Calculations on intermetallic LaPt4CuGa2 (C2/m) (+1.5% (001) biaxial strain, out-of-plane dimension fixed) with DFT (PBEsol) (remark: doubtful: it relaxed to a cell whose proportions differ from the given one's by over 8%) yield a D(E) averaged from about 0.2 eV below to about 0.2 eV above E_F of 0.442 states/eV per atom, a total energy per atom referenced to zero strain of 8.445 meV/atom and an avg. in-plane stress (+ = tension) of 5.311 GPa.

Calculations on intermetallic TiPd2Ag4 (C2/m) (+0.5% uniaxial deformation along [010]) with BLYP yield a D(E) averaged from about 0.2 eV below to about 0.2 eV above E_F of 0.469 states/eV per atom.

Calculations on intermetallic Nb5W2 (R-3m) with HSE06 hybrid DFT yield a D(E) averaged from about 0.2 eV below to about 0.2 eV above E_F of 0.819 states/eV per atom.

Calculations on intermetallic La2Cu3AlSn4 (P-4m2) with r2SCAN meta-GGA yield a D(E) averaged from about 0.2 eV below to about 0.2 eV above E_F of 0.199 states/eV per atom.

With HSE06 hybrid DFT, we obtain for LaCuAuSn2 (I-4m2) a D(E) averaged from about 0.2 eV below to about 0.2 eV above E_F of 0.212 states/eV per atom.

Calculations on IrSi (P21/c) (-1.2% biaxial strain in the (001) plane) with DFT (PBEsol) yield a D(E) averaged from about 0.2 eV below to about 0.2 eV above E_F of 0.103 states/eV per atom, a total energy per atom referenced to zero strain of 5.032 meV/atom and an avg. in-plane stress (+ = tension) of -4.937 GPa.

Calculations on La2AlSi (Amm2) with optB88-vdW yield a D(E) averaged from about 0.2 eV below to about 0.2 eV above E_F of 0.778 states/eV per atom, a Voigt–Reuss–Hill shear modulus of 35.14 GPa, a Young's modulus E in the Hill approximation of 87.15 GPa, a polycrystalline Poisson's ratio ν (Hill average) of 0.240, a longitudinal wave velocity of the polycrystalline aggregate of 4.538 km/s and a v_t (polycrystal) of 2.655 km/s.

With HSE06 hybrid DFT, we obtain for Au7Zn2 (P-31m) (on the lattice of Au7Ni2) a D(E) averaged from about 0.2 eV below to about 0.2 eV above E_F of 0.252 states/eV per atom.